Calculated properties

Compound & Space group & Theory & Result \\
\hline
Ta2Nb2C3 & C2/m, monoclinic & r2SCAN meta-GGA & interband ε2 averaged over 800–2500 nm 30 \\
FrNa2SbS4 & I-42m, tetragonal & r2SCAN+SOC & valence-band spin-splitting energy 0.00 meV; SOC-induced conduction-band spin splitting 0.00 meV \\
SrCuCrS3 & P21/m, monoclinic & r2SCAN meta-GGA & effective mass of electrons along the crystallographic b axis 1.0 m₀; electron effective mass along the c axis 13 m₀; electron effective mass m* parallel to the reciprocal axis a* 19 m₀ \\
Ag2FeF8 & P-3m1, trigonal & r2SCAN+U & ħω_p 1.36 eV; RMS Fermi velocity 2.64 ×10⁵ m/s; resistivity–mean free path product (ρλ) 71.4 ×10⁻¹⁶ Ω m²; lowest plasma frequency ωp 0.39 eV; Drude plasma energy (maximum over directions) 1.64 eV; ρλ product along the best axis 49.0 ×10⁻¹⁶ Ω m² \\
ZrCrB4 & Cmmm, orthorhombic & r2SCAN meta-GGA & volume 9.1 Å³/atom \\
Ca2NiIO6 & P21/c, monoclinic & r2SCAN+U & average Ca Bader charge 1.62 e; average Ni Bader charge 1.33 e; average I Bader charge 2.97 e; average O Bader charge -1.26 e \\
CsTlVCl6 & C2, monoclinic & r2SCAN+U+rVV10 & average Bader volume of Cs 39.3 Å^3; average Bader volume of Tl 31.8 Å^3; average Bader volume of V 8.4 Å^3; average Bader volume of Cl 31.2 Å^3 \\
RbK2CrO4 & Fmm2 & r2SCAN+U & effective mass of electrons along the crystallographic b axis 4.0 m₀; electron effective mass along a 5.1 m₀; electron effective mass along the c axis 26 m₀ \\
Ca3IrCu2 & Pnma & r2SCAN meta-GGA & average Bader volume of Ca 16.0 Å^3; average Bader volume of Ir 32.3 Å^3; average Bader volume of Cu 31.5 Å^3 \\
Ac2HgS4 & C2/m, monoclinic & r2SCAN+rVV10 & calculated energy band gap 2.55 eV \\
Ac2CdMnO6 & C2/m, monoclinic & r2SCAN+U & effective electron mass at 5° to the a direction 0.94 m₀; electron mass 5° off the ab-plane normal 1.1 m₀; effective mass of electrons along the crystallographic b axis 1.1 m₀ \\
Ag2NiMnO4 & P2/m, monoclinic & r2SCAN+U & volume 11.8 Å³/atom \\
Ca3RhN3 & Cmcm, orthorhombic & r2SCAN meta-GGA & volume-specific absorption cross-section σ_abs/V of a small sphere in H₂O (400–700 nm) 6.6 μm²/μm³; volume-specific absorption cross-section σ_abs/V of a small sphere in H₂O (700–1350 nm) 2.7 μm²/μm³ \\
Ag3Au4Ge & I4/mmm, tetragonal & r2SCAN meta-GGA & Ge 4p electron count per atom (filled states) 2.9; centroid of the occupied Ge 4p PDOS (EF = 0) -4.01 eV \\
Ba6AsSe3S2 & C2/m, monoclinic & r2SCAN+rVV10 & second-order elastic constant C11 69.3 GPa; second-order elastic constant C12 22.5 GPa; second-order elastic constant C13 30.4 GPa; second-order elastic constant C22 69.9 GPa; second-order elastic constant C23 30.0 GPa; second-order elastic constant C33 60.5 GPa \\
Fr2PbBi2 & C2/m, monoclinic & r2SCAN+rVV10 & Pb 6s electron count per atom (filled states) 1.8; centroid of the occupied Pb 6s PDOS (EF = 0) -8.45 eV; Pb 6p electron count per atom (filled states) 2.4; centroid of the occupied Pb 6p PDOS (EF = 0) -2.35 eV; Bi 6s electron count per atom (filled states) 1.8; centroid of the occupied Bi 6s PDOS (EF = 0) -10.62 eV \\
SnSbP2 & R-3m, rhombohedral & r2SCAN meta-GGA & volume 21.7 Å³/atom \\
Na8I3Br4 & C2/m, monoclinic & r2SCAN+rVV10 & number of interstitial electrons per formula unit 0.52 \\
Zr4RhPt & Cmmm, orthorhombic & r2SCAN meta-GGA & formation enthalpy -0.68 eV atom⁻¹ \\
Sc2MgIr5B2 & P4/mbm & r2SCAN meta-GGA & absorptive part of the interband relative permittivity at 0.5 eV 22; absorptive part of the interband relative permittivity at 0.75 eV 14; absorptive part of the interband relative permittivity at 1 eV 14; absorptive part of the interband relative permittivity at 1.25 eV 14; absorptive part of the interband relative permittivity at 1.5 eV 20; absorptive part of the interband relative permittivity at 2 eV 24 \\
CoSb2O3Br2 & P-1 & HSE06 hybrid DFT & calculated Eg^dir 3.51 eV; calculated Eg (with SOC) 3.44 eV \\
Sc5Rh4Ir & P4/mmm & r2SCAN meta-GGA & volume-specific absorption cross-section σ_abs/V of a small sphere in H₂O (400–700 nm) 23 μm²/μm³; volume-specific absorption cross-section σ_abs/V of a small sphere in H₂O (700–1350 nm) 4.9 μm²/μm³ \\
RbPbBr2Cl & I4/mcm, tetragonal & r2SCAN+rVV10 & conduction-band effective mass 0.34 m₀ \\
KTlZnCl6 & P312, trigonal & HSE06 hybrid DFT & calculated Eg^dir 3.67 eV; calculated Eg (with SOC) 3.62 eV; calculated minimum direct band gap with spin-orbit coupling 3.65 eV \\